First-principles data

Within PBE+D4, Cd<sub>6</sub>SSe<sub>5</sub> [P3m1] (+3.38% [0001]/[11-20] shear strain) is found to have an elastic strain energy of 1.175 meV atom⁻¹ and a τ of 0.389 GPa.
Within DFT-PBEsol, ordered Ga<sub>0.5</sub>Al<sub>0.5</sub>P [R3m] ((0001) biaxial strain, ε = +3%) (remark: without LO-TO splitting) is found to have a highest-frequency Γ mode without LO–TO splitting of 419 1/cm.
Within PET-OMat-S (machine-learned potential), AgCo<sub>3</sub> [Pmmm] ((001) biaxial strain, ε = -1.5%) is found to have an elastic strain energy of 3.952 meV atom⁻¹ and a mean in-plane stress σ<sub>∥</sub> (positive = tensile) of -3.279 GPa.
Within PET-OMat-S (machine-learned potential), VW<sub>2</sub>NbSi<sub>5</sub> [Cm] is found to have a G<sub>VRH</sub> of 109.3 GPa, a Hill-averaged Young's modulus of 276.0 GPa, a ν<sub>H</sub> of 0.263, a longitudinal sound velocity v<sub>l</sub> (polycrystalline) of 6.333 km/s, an aggregate shear-wave velocity V<sub>S</sub> of 3.591 km/s and a Debye temperature from elastic wave velocities of 490.9 K.